Calculated properties

Within r2SCAN, Cu3AsSe4 (#31) is found to have a mass per unit volume of 5.65 g cm⁻³, a ΔE vs. competing phases of 8 meV atom⁻¹, a cohesive energy per atom of 3.27 eV per atom and an electronic DOS g(E_F) of 0.17 per eV per atom. In experiments on Cu3AsSe4 (I-42m), the density is 5.61 g/cm³.